Computed values

compound  symmetry  case  functional  result  experiment
tetragonal Pb3Ti2O5F4  I4/mmm  -  mBEEF  theoretical minimum vertical band gap 2.646 eV  -
triclinic C3H5N9  P-1  +2% biaxial strain in the (001) plane  HSE06+D3  theoretical minimum vertical band gap 4.820 eV; elastic strain energy 0.627 meV/atom; ⟨σ∥⟩ (tension positive) 0.766 GPa  -
orthorhombic Ge2H6O2Se  Cmcm  on the lattice of Ge2H6O2S  HSE06+D3  theoretical minimum vertical band gap 3.876 eV; hole effective mass (harmonic mean over directions) 1.359 m_0  -
CaTiF6  Fm-3m  -  DFT-LDA  theoretical minimum vertical band gap 4.790 eV  -
trigonal Cs6OSe2  P-3m1  -  HSE  theoretical minimum vertical band gap 2.843 eV; hole effective mass (harmonic mean over directions) 1.210 m_0  -
Xe  P63/mmc  at 6 GPa  HSE06+D3  theoretical minimum vertical band gap 7.837 eV  Xe (fcc, Fm-3m) at ambient pressure: band gap = 9.3 eV
scheelite SrWO4  I41/a  +1.5% shear strain between [001] and [100]  evGW0@PBEsol  theoretical minimum vertical band gap 7.094 eV  -
B2 BaS  -  at 6 GPa  PBEsol+D3(BJ)  theoretical minimum vertical band gap 0.968 eV  BaS (phase not stated) at ambient pressure: smallest direct gap = 3.94 eV (2 K, at X)
monoclinic W3Se3S2Te  Cm  +2.25% shear strain between [100] and [010]  rev-vdW-DF2  theoretical minimum vertical band gap 1.198 eV  -
CsVCl6  F-43m  -  TPSS  theoretical minimum vertical band gap 1.035 eV  -
orthorhombic CsCa2BiO5  Immm  -  mBJ  theoretical minimum vertical band gap 2.672 eV  -
MgSiO3 post-perovskite  -  at 1.5 GPa  HSE  theoretical minimum vertical band gap 7.190 eV; median ħω of optical transitions 15.84 eV  MgSiO3 (enstatite, Pbca) at ambient pressure: band gap = 8.8 eV (300 K, normal-incidence specular reflectance)
rhombohedral ZrTiPd2Si2  R3m  +0.8% biaxial strain in the (11-20) plane  HSE  theoretical minimum vertical band gap 1.671 eV; median ħω of optical transitions 3.495 eV; elastic strain energy 1.718 meV/atom; ⟨σ∥⟩ (tension positive) 2.147 GPa  -
rhombohedral Sc2CO  R-3m  -  HSE  theoretical minimum vertical band gap 1.330 eV  -
α-Bi2SeO5  -  -  DD-RSH-CAM  theoretical minimum vertical band gap 4.964 eV  -
rhombohedral SbGaO3  R3m  -  DD-r2SCANH  theoretical minimum vertical band gap 5.371 eV  -